Relaxed structures from a DFT study of these cases:
- the reaction FeCl2* + CO(g) → FeCl2(CO)* at the added Fe atom (originally bonded to 4 Fe) on Fe(110) with an adatom
- the reaction FeCl2(CO)* → FeCl2(CO)(g) at the added Fe atom (originally bonded to 4 Fe) on Fe(110) with an adatom
- the reaction Fe* + 2 HCl(g) + CO(g) → FeCl2(CO)(g) + H2(g) at the added Fe atom (originally bonded to 4 Fe) on Fe(110) with an adatom
- the etch reaction Fe(s) + 2 HCl(g) + CO(g) → FeCl2(CO)(g) + H2(g) of bulk Fe (Im-3m)
- the added Fe atom (originally bonded to 4 Fe) carrying 2 Cl on Fe(110) with an adatom
- the added Fe atom (originally bonded to 4 Fe) carrying 2 Cl and 1 CO on Fe(110) with an adatom

They can include metastable forms and reference structures, such as a clean host or a free molecule. Learned potentials proposed many of the starting structures, and made any amorphous part.

A slab (Fe76, net moment 213.1 μB), relaxed in r2SCAN+rVV10 with the first 25 atoms held:
76
Lattice="14.2745 0 0 7.1372 10.0936 0 0 0 25" pbc="T T F"
Fe 0 0 6
Fe 2.855 0 6
Fe 5.71 0 6
Fe 8.565 0 6
Fe 11.42 0 6
Fe 1.427 2.019 6
Fe 4.282 2.019 6
Fe 7.137 2.019 6
Fe 9.992 2.019 6
Fe 12.847 2.019 6
Fe 2.855 4.037 6
Fe 5.71 4.037 6
Fe 8.565 4.037 6
Fe 11.42 4.037 6
Fe 14.274 4.037 6
Fe 4.282 6.056 6
Fe 7.137 6.056 6
Fe 9.992 6.056 6
Fe 12.847 6.056 6
Fe 15.702 6.056 6
Fe 5.71 8.075 6
Fe 8.565 8.075 6
Fe 11.42 8.075 6
Fe 14.274 8.075 6
Fe 17.129 8.075 6
Fe 9.992 4.038 7.947
Fe 9.992 0.003 8.012
Fe 2.855 2.018 8.005
Fe 5.712 2.016 8.012
Fe 8.558 2.016 7.998
Fe 11.426 2.016 7.997
Fe 14.272 2.016 8.013
Fe 4.282 4.038 7.998
Fe 7.123 4.038 7.971
Fe 12.861 4.037 7.971
Fe 15.703 4.037 7.998
Fe 5.712 6.059 8.012
Fe 8.559 6.059 7.997
Fe 11.426 6.059 7.998
Fe 14.273 6.059 8.012
Fe 17.13 6.057 8.005
Fe 7.139 8.077 8.009
Fe 9.992 8.072 8.011
Fe 12.845 8.077 8.009
Fe 15.703 8.077 8.003
Fe 18.556 8.077 8.004
Fe 8.566 10.092 8.004
Fe 11.419 10.092 8.004
Fe 14.276 10.092 8.008
Fe 19.983 10.092 8.009
Fe 8.529 4.037 9.906
Fe 11.455 4.037 9.907
Fe 8.572 0.004 10.021
Fe 11.411 0.003 10.022
Fe 1.428 2.018 10.006
Fe 4.284 2.018 10.007
Fe 7.137 2.02 10.046
Fe 12.846 2.019 10.047
Fe 9.993 2.057 10.012
Fe 2.856 4.037 9.996
Fe 5.721 4.038 10.006
Fe 14.263 4.037 10.006
Fe 9.992 6.018 10.015
Fe 4.284 6.058 10.006
Fe 7.139 6.055 10.047
Fe 12.846 6.055 10.046
Fe 15.701 6.057 10.007
Fe 5.711 8.076 9.996
Fe 8.574 8.072 10.021
Fe 11.41 8.072 10.02
Fe 14.275 8.076 9.996
Fe 17.128 8.086 10.001
Fe 7.136 10.092 9.996
Fe 9.993 10.082 10.002
Fe 12.848 10.092 9.996
Fe 9.991 4.035 11.718

A slab (Cl2Fe76, net moment 213 μB), relaxed in r2SCAN+rVV10 with the first 25 atoms held:
78
Lattice="14.2745 0 0 7.1372 10.0936 0 0 0 25" pbc="T T F"
Fe 0 0 6
Fe 2.855 0 6
Fe 5.71 0 6
Fe 8.565 0 6
Fe 11.42 0 6
Fe 1.427 2.019 6
Fe 4.282 2.019 6
Fe 7.137 2.019 6
Fe 9.992 2.019 6
Fe 12.847 2.019 6
Fe 2.855 4.037 6
Fe 5.71 4.037 6
Fe 8.565 4.037 6
Fe 11.42 4.037 6
Fe 14.274 4.037 6
Fe 4.282 6.056 6
Fe 7.137 6.056 6
Fe 9.992 6.056 6
Fe 12.847 6.056 6
Fe 15.702 6.056 6
Fe 5.71 8.075 6
Fe 8.565 8.075 6
Fe 11.42 8.075 6
Fe 14.274 8.075 6
Fe 17.129 8.075 6
Fe 7.089 4.046 7.927
Fe 4.284 0 7.999
Fe 7.145 0.004 8.024
Fe 9.999 0.004 7.997
Fe 2.857 2.014 8.001
Fe 8.544 2.025 8
Fe 11.436 2.014 7.982
Fe 14.279 2.019 8.001
Fe 4.279 4.031 7.992
Fe 10.018 4.034 7.958
Fe 12.839 4.037 8.017
Fe 15.707 4.034 8
Fe 5.7 6.067 8.008
Fe 8.566 6.058 8.005
Fe 11.415 6.057 8.048
Fe 14.277 6.051 7.996
Fe 17.128 6.053 8.003
Fe 7.133 8.077 7.993
Fe 9.991 8.07 8.004
Fe 12.851 8.074 8.013
Fe 15.707 8.075 8
Fe 18.555 8.077 7.998
Fe 8.567 10.092 8.005
Fe 19.988 10.092 8.008
Fe 5.726 2.01 8.057
Fe 8.494 4.05 9.796
Fe 10.029 2.034 9.94
Fe 5.7 0 9.999
Fe 14.277 0.007 10.009
Fe 1.439 2.006 10.001
Fe 4.282 2.024 10.024
Fe 12.833 2.012 10.012
Fe 2.866 4.035 9.999
Fe 5.723 4.049 9.978
Fe 14.275 4.014 9.995
Fe 12.904 6.048 10.029
Fe 4.283 6.051 10.013
Fe 7.124 6.071 10.029
Fe 15.694 6.052 10.002
Fe 8.563 8.088 9.988
Fe 11.401 8.064 9.987
Fe 14.287 8.08 10.005
Fe 17.133 8.062 9.998
Fe 19.986 8.085 9.985
Fe 10.007 10.083 10.007
Fe 15.742 10.088 10.009
Fe 18.549 10.082 10.021
Fe 11.417 4.013 10.06
Fe 9.907 6.023 10.135
Fe 7.183 2.042 10.266
Fe 9.315 3.434 11.851
Cl 10.868 5.077 12.233
Cl 7.714 2.041 12.578

A slab (Cl2Fe76, net moment 212.9 μB), relaxed in r2SCAN+rVV10 with the first 25 atoms held:
78
Lattice="14.2745 0 0 7.1372 10.0936 0 0 0 25" pbc="T T F"
Fe 0 0 6
Fe 2.855 0 6
Fe 5.71 0 6
Fe 8.565 0 6
Fe 11.42 0 6
Fe 1.427 2.019 6
Fe 4.282 2.019 6
Fe 7.137 2.019 6
Fe 9.992 2.019 6
Fe 12.847 2.019 6
Fe 2.855 4.037 6
Fe 5.71 4.037 6
Fe 8.565 4.037 6
Fe 11.42 4.037 6
Fe 14.274 4.037 6
Fe 4.282 6.056 6
Fe 7.137 6.056 6
Fe 9.992 6.056 6
Fe 12.847 6.056 6
Fe 15.702 6.056 6
Fe 5.71 8.075 6
Fe 8.565 8.075 6
Fe 11.42 8.075 6
Fe 14.274 8.075 6
Fe 17.129 8.075 6
Fe 12.89 4.039 7.931
Fe 1.429 0.001 7.999
Fe 2.85 2.016 8.003
Fe 5.705 2.015 8.005
Fe 8.557 2.008 7.99
Fe 11.429 2.019 8.023
Fe 14.264 2.008 8.026
Fe 4.276 4.037 7.992
Fe 7.137 4.032 8.006
Fe 9.975 4.032 7.955
Fe 15.707 4.034 7.994
Fe 5.716 6.053 8.013
Fe 8.565 6.056 8.033
Fe 11.424 6.056 7.998
Fe 14.28 6.063 8.011
Fe 17.132 6.056 8.007
Fe 7.139 8.073 8.007
Fe 9.993 8.072 8.002
Fe 12.846 8.075 7.993
Fe 15.703 8.074 7.999
Fe 18.555 8.071 8.001
Fe 11.415 10.091 8.004
Fe 14.268 10.089 7.997
Fe 17.129 10.092 8.017
Fe 19.977 10.089 8.015
Fe 11.489 4.057 9.816
Fe 5.707 0.003 10
Fe 4.266 2.007 10.003
Fe 7.144 2.006 10.015
Fe 9.93 2.003 10.018
Fe 15.691 2.027 10.009
Fe 2.855 4.034 9.999
Fe 5.697 4.011 9.993
Fe 8.555 4.01 9.98
Fe 14.267 4.047 9.988
Fe 4.291 6.049 10.01
Fe 12.851 6.061 10.041
Fe 15.705 6.051 10.019
Fe 8.58 8.072 9.99
Fe 11.422 8.088 9.993
Fe 14.263 8.062 9.981
Fe 17.133 8.068 9.995
Fe 19.979 8.072 9.995
Fe 7.147 10.077 9.989
Fe 9.987 10.083 10.012
Fe 15.666 10.055 10.009
Fe 18.553 10.075 10.042
Fe 12.879 2.026 10.133
Fe 7.092 6.045 10.065
Fe 10.069 6.038 10.079
Fe 10.333 3.781 11.773
Cl 11.271 1.685 12.119
Cl 8.78 5.468 12.11

A slab (Cl2Fe76, net moment 212.9 μB), relaxed in r2SCAN+rVV10 with the first 25 atoms held:
78
Lattice="14.2745 0 0 7.1372 10.0936 0 0 0 25" pbc="T T F"
Fe 0 0 6
Fe 2.855 0 6
Fe 5.71 0 6
Fe 8.565 0 6
Fe 11.42 0 6
Fe 1.427 2.019 6
Fe 4.282 2.019 6
Fe 7.137 2.019 6
Fe 9.992 2.019 6
Fe 12.847 2.019 6
Fe 2.855 4.037 6
Fe 5.71 4.037 6
Fe 8.565 4.037 6
Fe 11.42 4.037 6
Fe 14.274 4.037 6
Fe 4.282 6.056 6
Fe 7.137 6.056 6
Fe 9.992 6.056 6
Fe 12.847 6.056 6
Fe 15.702 6.056 6
Fe 5.71 8.075 6
Fe 8.565 8.075 6
Fe 11.42 8.075 6
Fe 14.274 8.075 6
Fe 17.129 8.075 6
Fe 12.89 4.04 7.93
Fe 1.428 0.001 7.998
Fe 2.85 2.015 8.004
Fe 5.706 2.015 8.006
Fe 8.557 2.008 7.99
Fe 11.429 2.02 8.022
Fe 14.263 2.009 8.027
Fe 4.276 4.036 7.992
Fe 7.138 4.031 8.006
Fe 9.973 4.032 7.954
Fe 15.707 4.035 7.993
Fe 5.715 6.052 8.011
Fe 8.565 6.056 8.034
Fe 11.423 6.056 7.998
Fe 14.281 6.063 8.012
Fe 17.132 6.056 8.007
Fe 7.139 8.073 8.008
Fe 9.993 8.072 8.003
Fe 12.847 8.075 7.993
Fe 15.703 8.074 7.999
Fe 18.555 8.071 8.001
Fe 11.415 10.092 8.003
Fe 14.268 10.089 7.998
Fe 17.128 10.091 8.016
Fe 19.977 10.089 8.015
Fe 11.489 4.056 9.813
Fe 5.706 0.004 10
Fe 4.265 2.008 10.004
Fe 7.146 2.006 10.017
Fe 9.933 2.003 10.017
Fe 15.69 2.028 10.011
Fe 2.854 4.036 9.997
Fe 5.701 4.01 9.993
Fe 8.557 4.01 9.983
Fe 14.265 4.046 9.984
Fe 4.291 6.048 10.009
Fe 12.851 6.06 10.043
Fe 15.703 6.05 10.02
Fe 8.581 8.072 9.989
Fe 11.422 8.088 9.995
Fe 14.263 8.063 9.979
Fe 17.132 8.067 9.996
Fe 19.979 8.071 9.997
Fe 7.149 10.076 9.988
Fe 9.985 10.085 10.009
Fe 15.668 10.055 10.01
Fe 18.551 10.073 10.037
Fe 12.876 2.025 10.138
Fe 7.091 6.044 10.062
Fe 10.07 6.037 10.084
Fe 10.353 3.768 11.776
Cl 11.281 1.669 12.12
Cl 8.804 5.445 12.125

A slab (Cl2Fe76, net moment 213.3 μB), relaxed in r2SCAN+rVV10 with the first 25 atoms held:
78
Lattice="14.2745 0 0 7.1372 10.0936 0 0 0 25" pbc="T T F"
Fe 0 0 6
Fe 2.855 0 6
Fe 5.71 0 6
Fe 8.565 0 6
Fe 11.42 0 6
Fe 1.427 2.019 6
Fe 4.282 2.019 6
Fe 7.137 2.019 6
Fe 9.992 2.019 6
Fe 12.847 2.019 6
Fe 2.855 4.037 6
Fe 5.71 4.037 6
Fe 8.565 4.037 6
Fe 11.42 4.037 6
Fe 14.274 4.037 6
Fe 4.282 6.056 6
Fe 7.137 6.056 6
Fe 9.992 6.056 6
Fe 12.847 6.056 6
Fe 15.702 6.056 6
Fe 5.71 8.075 6
Fe 8.565 8.075 6
Fe 11.42 8.075 6
Fe 14.274 8.075 6
Fe 17.129 8.075 6
Fe 1.429 0.004 8.004
Fe 4.281 0.004 8.004
Fe 9.992 0.001 8.021
Fe 2.855 2.02 8.003
Fe 5.708 2.017 7.999
Fe 8.564 2.013 8.024
Fe 11.419 2.012 8.023
Fe 14.276 2.017 7.999
Fe 4.279 4.038 7.998
Fe 7.122 4.038 7.965
Fe 9.992 4.038 7.959
Fe 12.861 4.037 7.965
Fe 15.705 4.037 7.998
Fe 5.708 6.058 7.999
Fe 8.565 6.062 8.024
Fe 11.42 6.062 8.024
Fe 14.276 6.058 7.999
Fe 17.129 6.055 8.003
Fe 7.14 8.078 7.997
Fe 9.992 8.074 8.02
Fe 12.844 8.078 7.997
Fe 15.703 8.071 8.003
Fe 18.556 8.072 8.004
Fe 14.277 10.091 7.997
Fe 19.982 10.091 7.997
Fe 8.561 4.038 9.887
Fe 11.422 4.036 9.89
Fe 2.855 0.011 10
Fe 5.729 0.01 9.994
Fe 14.254 0.01 9.994
Fe 4.288 2.024 10.003
Fe 7.115 2.026 10.037
Fe 12.867 2.026 10.037
Fe 15.698 2.024 10.003
Fe 2.856 4.037 10.001
Fe 5.725 4.038 9.996
Fe 14.259 4.038 9.996
Fe 7.116 6.049 10.038
Fe 12.868 6.049 10.037
Fe 4.287 6.052 10.003
Fe 15.697 6.051 10.004
Fe 5.73 8.065 9.993
Fe 8.547 8.108 10.012
Fe 11.438 8.108 10.011
Fe 14.256 8.064 9.994
Fe 17.128 8.064 9.999
Fe 15.682 10.062 10.013
Fe 18.576 10.061 10.013
Fe 9.994 2.015 10.15
Fe 9.992 6.06 10.154
Fe 9.987 4.036 11.855
Cl 9.966 1.882 12.489
Cl 9.989 6.188 12.492

A slab (Cl2Fe76, net moment 213.2 μB), relaxed in r2SCAN+rVV10 with the first 25 atoms held:
78
Lattice="14.2745 0 0 7.1372 10.0936 0 0 0 25" pbc="T T F"
Fe 0 0 6
Fe 2.855 0 6
Fe 5.71 0 6
Fe 8.565 0 6
Fe 11.42 0 6
Fe 1.427 2.019 6
Fe 4.282 2.019 6
Fe 7.137 2.019 6
Fe 9.992 2.019 6
Fe 12.847 2.019 6
Fe 2.855 4.037 6
Fe 5.71 4.037 6
Fe 8.565 4.037 6
Fe 11.42 4.037 6
Fe 14.274 4.037 6
Fe 4.282 6.056 6
Fe 7.137 6.056 6
Fe 9.992 6.056 6
Fe 12.847 6.056 6
Fe 15.702 6.056 6
Fe 5.71 8.075 6
Fe 8.565 8.075 6
Fe 11.42 8.075 6
Fe 14.274 8.075 6
Fe 17.129 8.075 6
Fe 12.884 4.042 7.936
Fe 1.429 0 8.003
Fe 4.28 0 8.003
Fe 2.853 2.016 8.004
Fe 5.711 2.015 8.007
Fe 8.557 2.007 7.992
Fe 11.429 2.015 8.015
Fe 14.263 2.009 8.026
Fe 4.282 4.035 8
Fe 7.135 4.037 7.986
Fe 9.978 4.038 7.951
Fe 15.71 4.033 7.99
Fe 5.709 6.054 8.001
Fe 8.57 6.06 8.038
Fe 11.419 6.061 8.026
Fe 14.284 6.063 7.999
Fe 17.134 6.055 8.007
Fe 7.138 8.074 8.002
Fe 9.99 8.069 8.016
Fe 12.842 8.075 7.995
Fe 15.704 8.071 8.002
Fe 18.558 8.069 8.007
Fe 14.27 10.085 7.995
Fe 17.13 10.088 8.015
Fe 19.975 10.088 8.01
Fe 11.461 4.046 9.807
Fe 8.57 4.001 9.943
Fe 5.713 0.005 9.999
Fe 4.278 2.019 10.005
Fe 7.142 2.008 10.04
Fe 9.94 2 10.016
Fe 15.696 2.024 10.007
Fe 2.856 4.038 9.997
Fe 5.726 4.021 9.991
Fe 14.267 4.04 9.982
Fe 4.293 6.044 10.013
Fe 7.118 6.041 10.027
Fe 15.701 6.05 10.009
Fe 12.872 6.052 10.038
Fe 5.722 8.066 10
Fe 8.562 8.082 10.013
Fe 11.418 8.091 10
Fe 14.248 8.058 9.985
Fe 17.138 8.06 10
Fe 15.669 10.047 10.003
Fe 7.136 10.086 9.986
Fe 9.99 10.09 10.006
Fe 18.555 10.062 10.042
Fe 12.871 2.024 10.13
Fe 9.994 6.027 10.226
Fe 10.268 3.803 11.798
Cl 11.21 1.659 12.088
Cl 10.016 5.895 12.569

A slab (CCl2Fe76O, net moment 211.6 μB), relaxed in r2SCAN+rVV10 with the first 25 atoms held:
80
Lattice="14.2745 0 0 7.1372 10.0936 0 0 0 25" pbc="T T F"
Fe 0 0 6
Fe 2.855 0 6
Fe 5.71 0 6
Fe 8.565 0 6
Fe 11.42 0 6
Fe 1.427 2.019 6
Fe 4.282 2.019 6
Fe 7.137 2.019 6
Fe 9.992 2.019 6
Fe 12.847 2.019 6
Fe 2.855 4.037 6
Fe 5.71 4.037 6
Fe 8.565 4.037 6
Fe 11.42 4.037 6
Fe 14.274 4.037 6
Fe 4.282 6.056 6
Fe 7.137 6.056 6
Fe 9.992 6.056 6
Fe 12.847 6.056 6
Fe 15.702 6.056 6
Fe 5.71 8.075 6
Fe 8.565 8.075 6
Fe 11.42 8.075 6
Fe 14.274 8.075 6
Fe 17.129 8.075 6
Fe 9.994 0.013 8.006
Fe 12.855 0 7.997
Fe 2.854 2.013 7.981
Fe 5.697 2.008 7.995
Fe 8.55 2.01 7.973
Fe 11.452 2.025 7.97
Fe 14.286 2.02 8.003
Fe 4.271 4.037 7.986
Fe 7.102 4.033 7.965
Fe 9.995 4.041 7.97
Fe 12.869 4.049 8.005
Fe 15.708 4.04 7.991
Fe 8.551 6.043 8.024
Fe 5.696 6.06 7.997
Fe 14.287 6.065 8.001
Fe 17.136 6.067 7.989
Fe 7.131 8.065 7.999
Fe 9.982 8.052 8.019
Fe 12.85 8.068 8.008
Fe 15.712 8.091 8.004
Fe 18.557 8.089 8.001
Fe 8.566 10.083 8.004
Fe 11.411 10.078 7.99
Fe 14.274 10.092 8.048
Fe 11.417 6.056 8.059
Fe 10.075 2.051 9.928
Fe 8.48 3.965 9.909
Fe 11.436 0.008 9.988
Fe 14.259 0.01 9.996
Fe 1.474 1.984 9.98
Fe 4.275 2.014 9.985
Fe 7.025 2.021 10.033
Fe 12.861 2.019 10.041
Fe 11.407 4.044 9.984
Fe 14.392 4.022 10.026
Fe 17.128 4.041 9.993
Fe 5.669 4.057 9.995
Fe 7.102 6.035 10.025
Fe 15.741 6.092 9.984
Fe 18.541 6.078 9.996
Fe 11.421 8.029 10
Fe 5.719 8.076 10.004
Fe 8.524 8.086 10.008
Fe 14.306 8.099 9.976
Fe 17.131 8.111 10.011
Fe 10.011 10.056 10.001
Fe 12.768 10.063 10.023
Fe 12.954 6.077 10.069
Fe 8.642 0.066 10.151
Fe 9.9 6.022 10.205
C 8.816 2.265 11.327
O 7.985 1.363 11.731
Fe 9.778 3.844 11.818
Cl 12.927 4.259 11.82
Cl 9.908 5.955 12.573

A slab (CCl2Fe76O, net moment 212 μB), relaxed in r2SCAN+rVV10 with the first 25 atoms held:
80
Lattice="14.2745 0 0 7.1372 10.0936 0 0 0 25" pbc="T T F"
Fe 0 0 6
Fe 2.855 0 6
Fe 5.71 0 6
Fe 8.565 0 6
Fe 11.42 0 6
Fe 1.427 2.019 6
Fe 4.282 2.019 6
Fe 7.137 2.019 6
Fe 9.992 2.019 6
Fe 12.847 2.019 6
Fe 2.855 4.037 6
Fe 5.71 4.037 6
Fe 8.565 4.037 6
Fe 11.42 4.037 6
Fe 14.274 4.037 6
Fe 4.282 6.056 6
Fe 7.137 6.056 6
Fe 9.992 6.056 6
Fe 12.847 6.056 6
Fe 15.702 6.056 6
Fe 5.71 8.075 6
Fe 8.565 8.075 6
Fe 11.42 8.075 6
Fe 14.274 8.075 6
Fe 17.129 8.075 6
Fe 12.874 4.042 7.95
Fe 9.991 -0.001 8.041
Fe 2.847 2.018 7.999
Fe 5.7 2.017 7.997
Fe 8.55 2.015 7.976
Fe 11.43 2.017 8.001
Fe 14.274 2.007 7.995
Fe 4.273 4.037 7.987
Fe 7.133 4.033 8.007
Fe 9.996 4.03 7.985
Fe 15.696 4.036 8.008
Fe 8.566 6.05 8.034
Fe 5.717 6.05 8.014
Fe 11.412 6.057 7.997
Fe 14.279 6.065 8
Fe 17.131 6.052 8.006
Fe 7.139 8.069 8.001
Fe 9.991 8.069 8.004
Fe 12.847 8.074 7.995
Fe 15.704 8.076 8.001
Fe 18.557 8.071 8
Fe 8.565 10.09 8.003
Fe 11.415 10.09 8.005
Fe 14.266 10.09 7.999
Fe 19.975 10.087 8.023
Fe 11.48 4.058 9.924
Fe 5.709 0.007 10.006
Fe 4.259 2.009 9.99
Fe 7.134 2.015 10.001
Fe 9.929 2.002 9.978
Fe 12.87 2.027 10.02
Fe 15.689 2.007 10.006
Fe 5.682 4.01 9.993
Fe 8.558 4.009 9.984
Fe 14.273 4.041 9.988
Fe 17.116 4.026 10.02
Fe 4.289 6.042 10.006
Fe 12.852 6.077 10.007
Fe 15.689 6.061 10.01
Fe 5.709 8.061 9.993
Fe 8.571 8.076 9.972
Fe 11.432 8.092 9.993
Fe 14.256 8.073 10
Fe 17.138 8.051 9.972
Fe 7.138 10.075 10.008
Fe 9.981 10.089 10.011
Fe 15.641 10.058 10.034
Fe 7.089 6.039 10.075
Fe 10.062 6.045 10.099
Fe 18.597 10.087 10.114
C 12.551 4.153 11.393
Fe 10.191 3.564 11.801
Cl 8.783 5.42 12.132
Cl 10.666 1.264 12.184
O 12.979 4.175 12.508

A slab (CCl2Fe76O, net moment 211.7 μB), relaxed in r2SCAN+rVV10 with the first 25 atoms held:
80
Lattice="14.2745 0 0 7.1372 10.0936 0 0 0 25" pbc="T T F"
Fe 0 0 6
Fe 2.855 0 6
Fe 5.71 0 6
Fe 8.565 0 6
Fe 11.42 0 6
Fe 1.427 2.019 6
Fe 4.282 2.019 6
Fe 7.137 2.019 6
Fe 9.992 2.019 6
Fe 12.847 2.019 6
Fe 2.855 4.037 6
Fe 5.71 4.037 6
Fe 8.565 4.037 6
Fe 11.42 4.037 6
Fe 14.274 4.037 6
Fe 4.282 6.056 6
Fe 7.137 6.056 6
Fe 9.992 6.056 6
Fe 12.847 6.056 6
Fe 15.702 6.056 6
Fe 5.71 8.075 6
Fe 8.565 8.075 6
Fe 11.42 8.075 6
Fe 14.274 8.075 6
Fe 17.129 8.075 6
Fe 12.877 4.043 7.918
Fe 1.431 -0.001 8.009
Fe 9.993 0.002 8.045
Fe 12.842 0 8.023
Fe 2.848 2.019 7.999
Fe 5.701 2.019 7.999
Fe 8.557 2.014 7.994
Fe 11.425 2.015 7.997
Fe 14.282 2.011 7.995
Fe 4.271 4.04 7.994
Fe 7.141 4.035 8.008
Fe 9.974 4.033 7.959
Fe 15.696 4.04 7.998
Fe 5.712 6.055 8.006
Fe 8.567 6.059 8.038
Fe 11.415 6.062 7.987
Fe 14.284 6.065 8.007
Fe 17.128 6.056 8.003
Fe 7.14 8.077 8.004
Fe 9.996 8.074 8.003
Fe 12.85 8.071 8.001
Fe 15.704 8.08 8.012
Fe 18.558 8.078 8.001
Fe 11.42 10.089 8.01
Fe 14.267 10.091 7.999
Fe 11.457 4.046 9.818
Fe 5.71 0.003 10.01
Fe 4.256 2.013 9.991
Fe 7.143 2.024 9.999
Fe 9.929 2.039 10.015
Fe 15.696 2.017 10.014
Fe 12.9 2.062 10.034
Fe 5.695 4.017 9.988
Fe 8.552 4.025 10.007
Fe 17.1 4.034 10.006
Fe 14.295 4.05 10.003
Fe 4.288 6.049 10
Fe 12.846 6.031 10.043
Fe 15.706 6.068 10.025
Fe 8.586 8.074 9.975
Fe 11.439 8.074 10.001
Fe 14.249 8.068 10.009
Fe 17.155 8.069 9.978
Fe 19.98 8.074 9.994
Fe 7.14 10.08 10.008
Fe 9.997 10.086 10.022
Fe 15.645 10.077 10.038
Fe 11.48 0.023 10.11
Fe 7.083 6.047 10.056
Fe 10.067 6.045 10.081
C 12.81 4.027 11.208
Fe 10.522 3.694 11.893
Cl 10.733 1.225 12.119
Cl 8.902 5.319 12.162
O 12.452 3.953 12.413

A slab (Fe75, net moment 209.7 μB), relaxed in r2SCAN+rVV10 with the first 25 atoms held:
75
Lattice="14.2745 0 0 7.1372 10.0936 0 0 0 25" pbc="T T F"
Fe 0 0 6
Fe 2.855 0 6
Fe 5.71 0 6
Fe 8.565 0 6
Fe 11.42 0 6
Fe 1.427 2.019 6
Fe 4.282 2.019 6
Fe 7.137 2.019 6
Fe 9.992 2.019 6
Fe 12.847 2.019 6
Fe 2.855 4.037 6
Fe 5.71 4.037 6
Fe 8.565 4.037 6
Fe 11.42 4.037 6
Fe 14.274 4.037 6
Fe 4.282 6.056 6
Fe 7.137 6.056 6
Fe 9.992 6.056 6
Fe 12.847 6.056 6
Fe 15.702 6.056 6
Fe 5.71 8.075 6
Fe 8.565 8.075 6
Fe 11.42 8.075 6
Fe 14.274 8.075 6
Fe 17.129 8.075 6
Fe 1.428 0 7.999
Fe 4.283 0 7.999
Fe 7.137 0 7.999
Fe 9.992 0 8
Fe 12.847 0 7.999
Fe 2.855 2.019 7.999
Fe 5.709 2.019 7.999
Fe 8.564 2.019 7.999
Fe 11.42 2.019 7.999
Fe 14.275 2.018 8
Fe 4.283 4.037 7.999
Fe 7.137 4.038 7.999
Fe 9.992 4.037 7.999
Fe 12.847 4.037 7.999
Fe 15.702 4.037 7.999
Fe 5.709 6.056 7.999
Fe 8.565 6.056 7.999
Fe 11.42 6.056 8
Fe 14.275 6.056 7.999
Fe 17.129 6.056 8
Fe 7.137 8.075 7.999
Fe 9.992 8.075 7.999
Fe 12.847 8.075 7.999
Fe 15.702 8.075 7.998
Fe 18.557 8.075 7.999
Fe -0.001 0 9.998
Fe 2.855 0 9.998
Fe 5.71 0 9.999
Fe 8.563 0 9.998
Fe 11.419 0 9.999
Fe 1.428 2.019 9.998
Fe 4.284 2.018 9.999
Fe 7.136 2.019 9.998
Fe 9.993 2.019 9.998
Fe 12.847 2.018 9.999
Fe 2.856 4.037 9.997
Fe 5.709 4.038 9.998
Fe 8.565 4.038 9.998
Fe 11.419 4.036 9.998
Fe 14.275 4.037 9.998
Fe 4.283 6.056 9.999
Fe 7.137 6.057 9.999
Fe 9.991 6.056 9.999
Fe 12.848 6.056 9.998
Fe 15.701 6.056 10
Fe 5.71 8.075 9.997
Fe 8.566 8.075 9.998
Fe 11.418 8.075 9.997
Fe 14.277 8.075 9.998
Fe 17.128 8.075 9.997
